periclase (MgO), Na incorporated on the Mg sublattice neighboring N incorporated on the O sublattice, charge -1, spin 1/2, about C4v symmetry, nucleus: O with 6 Mg at 2.09 to 2.14 Å, 2.94 Å from the atom with the most spin, mean of 4 alike | HSE06 hybrid DFT | ¹⁷O hyperfine coupling (A_xx + A_yy + A_zz)/3: -4.81 MHz | A_dip(¹⁷O) (A∥ = A_iso + 2A_dip): -3.08 MHz | ¹⁷O quadrupolar coupling constant C_Q: -0.14 MHz | EFG asymmetry parameter η: 0.21 | net unpaired spin inside the atomic Voronoi polyhedron: 0.016 electrons | site-projected net spin of s character (PAW sphere): 0.001 electrons
bond cleavage in SiH3Cl* giving SiH2Cl* + H* on Si-terminated C54-TiSi2(111) after preadsorption of 5.9 I atoms nm⁻², surface cell area 1.36 nm² | harmonic transition-state theory on rev-vdW-DF2 (remark: this method missed its lab check on clean surfaces' barriers; the layer has a lower arrangement that the search missed; the saddle has no imaginary mode on a rigid slab; the surface itself rearranges; the layer rearranges into a higher form than its reference, and a lower one may exist) | 200 °C forward rate constant, log10(k/s⁻¹): 5.5 | 300 °C forward rate constant, log10(k/s⁻¹): 6.4 | 400 °C forward rate constant, log10(k/s⁻¹): 7.0
one chlorine atom introduced into the amorphous Ir45Ta55 structure, mean over sampled cells, zero-point vibrations neglected | r2SCAN meta-GGA (remark: not checked against measurements; an unconverged hop may be higher; for H in metallic glasses such barriers are mostly above the measured ones; a learned potential made the glass) | E_a,perm (per atom, vs. Cl2 gas): 3.46 eV
α-cristobalite SiO2(101) with 4.9 NH2 per nm², C atom (in C9H24HfN3; bonded to 3 H and N; one of 3 alike) of the adsorbed product of the step N-H* + Hf(NEtMe)4 → N-Hf(NEtMe)3* + HNEtMe, coverage 0.61 per nm² | HSE06 ΔSCF on r²SCAN+rVV10 geometries (remark: not checked against measurements; one of several forms of this termination; the surface is metastable, as it has a lower form; the product may have lower forms) | core-level C 1s binding-energy shift relative to C bonded to 3 H and N in gaseous Hf(NEtMe)4, a mean over 4 such atoms: -1.06 eV
gas-phase dissociation Fe(cod) → Fe + cod, cod: 1,5-cyclooctadiene | B2GP-PLYP-D3(BJ)//ωB97X-D3(BJ) (remark: not checked against measurements) | ΔE_diss(0 K): 0.44 eV
gas-phase reaction Ni(tmeda)Cl2 + OH → Ni(CH3N(CH2)CH2CH2N(CH3)CH3)Cl2 + H2O, tmeda: tetramethylethylenediamine | PBE0-D3(BJ)//ωB97X-D3(BJ) (remark: the same calculation in ωB97M-V missed its lab check on transition metals' reaction enthalpies; spin-contaminated) | heat of reaction ΔH at 298 K: -146.6 kJ mol⁻¹
bare α-Al2O3(1-102), ordered monolayer of the alcohol C4H10O (R-OH → RO* + H*, R = butyl, H* on a surface anion), 2.74 molecules per nm², 2 per cell | rev-vdW-DF2 (remark: not checked against measurements; protons moved, so the layer isn't quite the equation's product) | energy of reaction per attached molecule starting from the unfunctionalised substrate and the gas (negative if downhill): -2.10 eV | ΔE_rxn per unit area (vs uncoated surface + gas, negative if exothermic): -5.7 eV/nm²
amorphous phase of In-Ga-Zn-O with 3:2:1 cation stoichiometry, In atom (bonded to 5 O; 2.59 Å from the defect) at an O vacancy (charge +2; the missing O was bonded to 2 In and 1 Ga; nearest metals Ga at 2.3 Å, In at 2.5 Å, In at 2.6 Å, Zn at 2.9 Å and In at 3.1 Å) | LAK on r²SCAN geometries (remark: such values missed their lab check, which had only other elements; a learned potential made the glass; the sign means little, as η is near 1) | quadrupole coupling constant C_Q of ¹¹⁵In: -239 MHz